{"formula": "monoclinic K2LiTmCl6", "sg": "P21/c", "xc": "r2SCAN+rVV10 shifted to the HSE06 gap", "remark": "4f levels left out", "E_onset (direct absorption, α = 1/μm) [eV]": 7.05, "calculated absorption onset relative to the band gap [eV]": 0.06, "E_onset (direct absorption, α = 10/μm) [eV]": 7.14, "α at 589 nm (direct transitions only) [per μm]": 0.00, "theoretical maximum power conversion efficiency of a 0.5 μm thick solar cell from direct absorption [%]": 0.0}
{"formula": "monoclinic Ni8Si2B", "sg": "C2/m", "xc": "r²SCAN", "450 nm reflectance [%]": 48, "550 nm reflectance [%]": 52, "633 nm reflectance [%]": 57, "650 nm reflectance [%]": 58}
{"formula": "monoclinic Na2BiSnBr8", "sg": "P2/m", "xc": "r2SCAN+rVV10", "average volume per atom [Å³ per atom]": 31.7}
{"formula": "triclinic C9H18N4O6", "sg": "P1", "xc": "r2SCAN+rVV10", "ΔEf [eV/atom]": -0.53}
{"formula": "monoclinic Hg5At2", "sg": "C2/m", "xc": "r2SCAN+rVV10", "ΔE(VB1–VB2) [eV]": 0.23}
{"formula": "monoclinic NiAu5In4", "sg": "C2/m", "xc": "r²SCAN", "450 nm reflectance [%]": 64, "550 nm reflectance [%]": 62, "633 nm reflectance [%]": 68, "650 nm reflectance [%]": 69}
{"formula": "rhombohedral Sc8As3PSe3", "sg": "R-3m", "xc": "r²SCAN", "wavelength of the reflectance dip [nm]": 610, "dip reflectivity R_dip [%]": 21}
{"formula": "orthorhombic K2LiAsS4", "sg": "Fddd", "xc": "r2SCAN+rVV10", "mean K Bader volume [Å3]": 23.4, "mean Li Bader volume [Å3]": 3.3, "mean As Bader volume [Å3]": 14.2, "mean S Bader volume [Å3]": 36.1}
{"formula": "monoclinic DyBiBr6", "sg": "C2", "xc": "r2SCAN+rVV10 shifted to the HSE06 gap", "index of refraction at 589 nm for light polarized perpendicular to the ab-plane": 2.12, "refractive index at 589 nm for light polarized along a": 2.18, "refractive index along the b axis at 589 nm": 2.19}
{"formula": "Ti10Sn6Si", "sg": "P-31m", "xc": "r²SCAN", "mean Ti Bader volume [Å3]": 12.5, "mean Sn Bader volume [Å3]": 27.6, "mean Si Bader volume [Å3]": 23.2}
{"formula": "cubic Mo3Cr", "sg": "Fm-3m", "xc": "r²SCAN", "400–700 nm absorption cross section per volume of a sphere in water in the small-particle limit [μm²/μm³]": 8.1, "700–1350 nm absorption cross section per volume of a sphere in water in the small-particle limit [μm²/μm³]": 3.2}
{"formula": "orthorhombic SrMoON2", "sg": "Pmc21", "xc": "r²SCAN", "mean Sr Bader volume [Å3]": 16.2, "mean Mo Bader volume [Å3]": 10.3, "mean O Bader volume [Å3]": 13.4, "mean N Bader volume [Å3]": 14.2}